formula & case & theory & remark & result \\
\hline
(101) surface of α-cristobalite SiO₂ with a single-silanol density of 4.9 nm⁻² & N atom (in C9H17HfN2; bonded to 2 C and Hf; accepting an H bond from O; one of 2 alike) of the adsorbed product of the step O-H* + HfCp(NMe2)3 → O-Hf(C5H5)(NMe2)2* + HNMe2, adsorbate coverage of 0.61 per nm² & PBEsol ΔSCF on r2SCAN+rVV10 geometries & its lab check passed, but had no case like this; the product may have lower forms & N 1s BE (vs. E_vac of the adsorbate-free surface, one-point calibration to experiment) 403.69 eV \\
β-Si₃N₄(0001) (6.0 NH₂/nm², 6.0 NH/nm²) & surface N atom (bonded to H and Si, and to Si of the adsorbate; accepting an H bond from N, donating an H bond to N; level with the adsorbate-free surface's top heavy atom) beside the adsorbed product of the step N-H* + SiPh(OMe)3 → N-SiPh(OMe)2* + MeOH, adsorbate coverage of 0.67 per nm² & HSE06 ΔSCF on r2SCAN+rVV10 geometries & its lab check passed, but had no case like this; the product may have lower forms & N 1s BE (vs. E_vac of the adsorbate-free surface, one-point calibration to experiment) 401.39 eV; N 1s binding energy shift relative to the substrate peak 0.96 eV \\